DFT results

At the HSE06+D3(BJ) level, the (11-20) rhombohedral Al4P3As surface (R3m) (5.9 Å thick film) shows an electron affinity of 4.93 eV.
At the DFT (PBEsol) level, neutral O in an interstitial position in rhombohedral Al2NP (R-3m) (28-atom supercell) shows a density of states within about 0.4 eV of the Fermi level of 0.168 states/eV per atom.
According to DFT (PBEsol), Ga at the Ti position (site 2 of 2) in monoclinic hafnium titanium oxide HfTi3O8 (C2/m) (x_Ga = 8.33%) (remark: doubtful) has a net spin moment of the cell of 0.261 μB and a largest spin moment on one atom of 0.013 μB.
According to MACE-MPA-0 (machine-learned potential), the (110) cubic manganese iron palladium silicide MnFePdSi surface (F-43m) (8.2 Å thick film) has a surface energy of 1.50 J/m2.
At the PET-OMat-S (machine-learned potential) level, Si substituting for Al (site 1 of 3) in HfAl3 (C2/m) (1 in 24) shows a substitution energy of 0.06 eV.
At the WC level, the (010) surface of Nb2AsP (Imm2) (5.1 Å film) shows a work function of 4.20 eV.
According to DFT (PBE), rhombohedral intermetallic FeCo (R-3m) (remark: doubtful) has a density of states within about 0.4 eV of the Fermi level of 0.658 states/eV per atom and a spin polarisation near the Fermi level of -56.56 %.
At the DFT (PBE) level, the (001) FeSi-type RuSi surface (P213) (4.7 Å thick film) shows a work function of 4.60 eV.
At the r2SCAN meta-GGA level, the (010) monoclinic lanthanum tantalum oxide LaTaO4 surface (P2/c) (11.3 Å thick film) shows an ionization energy of 7.03 eV.
According to revPBE, the (11-20) trigonal magnesium zinc oxide Mg3ZnO4 surface (P3m1) (8.0 Å thick film) has an ionization energy of 4.89 eV.
At the r2SCAN meta-GGA level, the (010) orthorhombic Na2SeO4 surface (Fddd) (7.8 Å thick film) shows a computed band gap of 4.17 eV.
According to DFT (PBE), the (10-10) rhombohedral zirconium tantalum carbide ZrTaC2 surface (R-3m) (3.7 Å thick film) has a surface energy of 2.79 J/m2.
At the MACE-MPA-0 (machine-learned potential) level, a neutral Cd-site vacancy in trigonal cadmium telluride CdTe (P3m1) (Cd-rich limit, 36-atom supercell) shows a defect formation energy of 1.41 eV.
At the WC level, Ga at the Al position in rhombohedral scandium lanthanum aluminum oxide Sc2LaAlO6 (R3) (substitution level 1/4) (remark: doubtful: it includes the strain energy of another functional's geometry) shows a substitution energy of 2.79 eV.
At the DFT (PBE) level, the (11-20) surface of Ba2AgAuBi2 (P-6m2) (10.0 Å film) shows an electron affinity of 3.21 eV.
At the r2SCAN meta-GGA level, GeSiCSn (P63mc) shows a density of states within about 0.4 eV of the Fermi level of 0.051 states/eV per atom.
According to r2SCAN meta-GGA, a neutral Zr-site vacancy (site 1 of 2) in tetragonal Zr2GeSiO8 (I-4) (24-atom supercell) has a net spin moment of the cell of 4 μB and a largest spin moment on one atom of 0.551 μB.
At the DFT (PBEsol) level, Au at the Ag position (3-fold site) in trigonal silver lead oxide Ag5Pb2O6 (P-31m) (substitution level 1/10) shows a lattice constant a of 5.911 Å, a lattice constant c of 6.436 Å, a mean distance from the doped site to its 3 nearest neighbours of 2.299 Å and a change in volume per atom of 0.058 %.
At the DFT (PBEsol) level, tetragonal Th4As3PTe4 (I-42m) shows a bulk modulus of 85 GPa.
At the HSE06@PBE level, a neutral Ge-on-Sn antisite in Sn2SiGeO8 (Immm) (24-atom cell) shows a computed widest gap near the Fermi level of 3.057 eV and a computed gap between filled and empty levels of 3.057 eV.
At the PBE+D3(BJ) level, an isolated sheet of rhombohedral gallium sulfide GaS (R3m) (layer count 3) shows an electron affinity of 3.88 eV.
According to revTPSS, In at the Tl position in hexagonal TlSr2AsI2 (P-6m2) (+0.75% biaxial strain in the (0001) plane (indexed on the ordered cell), 1 in 4) has a computed widest gap near the Fermi level of 0.319 eV and a computed gap between filled and empty levels of 0.319 eV.
According to DFT (PBE), P substituting for C (next to 3 Si) in NbSiC2 (P3m1) (1 in 16) has a substitution energy of -0.33 eV.
At the DFT (PBEsol) level, Al substituting for Sn (site 3 of 4) in GeSn4 (C2/m) (1 in 24) shows a lattice constant a of 7.759 Å, a lattice constant b of 4.483 Å, a lattice constant c of 18.58 Å, a mean distance from the doped site to its 4 nearest neighbours of 2.658 Å and a change in volume per atom of -1.298 %.
At the PET-MAD-S 1.6 (machine-learned potential) level, trigonal Ti3CN2 (P-3m1) shows a bulk modulus of 252 GPa.
At the DFT (PBEsol) level, Ga at the Si position (next to 1 Ge and 3 Si) in monoclinic SiGe (Cc) (substitution level 1/16) (remark: doubtful) shows a mean distance from the doped site to its 4 nearest neighbours of 2.410 Å.
At the DFT (PBE) level, ScMnAu4 (C2/m) shows a density of states within about 0.2 eV of the Fermi level of 0.425 states/eV per atom, a spin polarisation near the Fermi level of 17.91 % and a largest spin moment on one atom of 3.949 μB.
At the DFT-LDA level, Sb at the Ge position (site 1 of 3) in monoclinic Ge3Si3N8 (Cc) (substitution level 1/6) shows a net spin moment of the cell of 0.945 μB and a largest spin moment on one atom of 0.412 μB.
According to PBEsol+D3(BJ), the (11-20) surface of Sr2NI (R-3m) (4.0 Å film) has an ionization energy of 2.47 eV.
At the DFT-LDA level, LiSc (P4/mmm) (remark: doubtful: the cell and its end members may not have kept one structure) shows an energy of mixing from Sc and Li in the Fm-3m structure of 234.6 meV/atom.
At the r2SCAN meta-GGA level, orthorhombic aluminum zirconium oxide Al2ZrO5 (Cmcm) shows an energy of formation of -3.37 eV/atom.
According to DFT-LDA, the (111) face-centered cubic Al surface (11.7 Å thick film) (remark: doubtful: it includes the strain energy of another functional's geometry) has a surface energy of 0.99 J/m2. In experiments on Al (Fm-3m), the mean surface energy is 0.98 J/m² (crystal-vapor).